Formula; Case; Method; Remark; Specific resistance [fΩ m²]; Average probability of electron reflection [%]; Conductance per area from the Landauer formula [×10¹⁵ S/m²]
the CsCl-type NiAl(110) / 6.9 S atoms per nm² / CsCl-type NiAl(110) junction; listed from the bottom up, close-packed rows parallel; r²SCAN + Landauer transport; "this method missed its lab check on sharp joins of pure metals; an idealized interface"; 1.20; 55.2; 0.4604